RhPdAl2 (P4/mmm) was studied in DFT (r2SCAN), where its V_zz(Al) equals -0.92 ×10²¹ V/m², its EFG asymmetry parameter η at the Al site equals 0.64, its absolute value of eQV_zz/h at the aluminum nucleus equals 3.27 MHz and its highest zero-field quadrupole resonance frequency of the Al nuclei equals 0.918 MHz. tetragonal BaMgSbF (P4/nmm) was studied in r²SCAN+rVV10, where its V_zz(F) equals -0.61 ×10²¹ V/m² and its EFG asymmetry parameter η at the F site equals 0.00. tetragonal Ni4PdPt3 (P4mm) was studied in DFT (r2SCAN), where its V_zz(Pd) equals 0.72 ×10²¹ V/m², its EFG asymmetry parameter η at the Pd site equals 0.00, its absolute value of eQV_zz/h at the palladium nucleus equals 11.5 MHz and its highest zero-field quadrupole resonance frequency of the Pd nuclei equals 3.45 MHz. hexagonal Ti6MnAl2 (P-62m) was studied in DFT (r2SCAN), where its V_zz(Mn) equals 7.08 ×10²¹ V/m², its EFG asymmetry parameter η at the Mn site equals 0.05, its absolute value of eQV_zz/h at the manganese nucleus equals 56.5 MHz, its highest zero-field quadrupole resonance frequency of the Mn nuclei equals 16.9 MHz, its V_zz(Al) equals 3.08 ×10²¹ V/m² and its EFG asymmetry parameter η at the Al site equals 0.06. Within r²SCAN+rVV10, monoclinic K2Zn3SnAs4 (Cm) is found to have a V_zz(Sn) of -4.33 ×10²¹ V/m² and an EFG asymmetry parameter η at the Sn site of 0.36. Within DFT (r2SCAN), tetragonal ScCu4Zn8 (I4/mmm) is found to have a V_zz(Sc) of 0.98 ×10²¹ V/m², an EFG asymmetry parameter η at the Sc site of 0.00, an absolute value of eQV_zz/h at the scandium nucleus of 5.19 MHz, a highest zero-field quadrupole resonance frequency of the Sc nuclei of 1.11 MHz, a V_zz(Cu) of -2.17 ×10²¹ V/m² and an EFG asymmetry parameter η at the Cu site of 0.81. tetragonal Y8Al (I4/mmm) was studied in DFT (r2SCAN), where its V_zz(Al) equals -1.10 ×10²¹ V/m², its EFG asymmetry parameter η at the Al site equals 0.01, its absolute value of eQV_zz/h at the aluminum nucleus equals 3.91 MHz and its highest zero-field quadrupole resonance frequency of the Al nuclei equals 1.17 MHz. Within r²SCAN+rVV10, orthorhombic RaLaCuTe3 (Cmcm) is found to have a V_zz(Ra) of 4.87 ×10²¹ V/m², an EFG asymmetry parameter η at the Ra site of 0.98, a V_zz(La) of -1.71 ×10²¹ V/m², an EFG asymmetry parameter η at the La site of 0.80, an absolute value of eQV_zz/h at the lanthanum nucleus of 8.50 MHz and a highest zero-field quadrupole resonance frequency of the La nuclei of 1.70 MHz.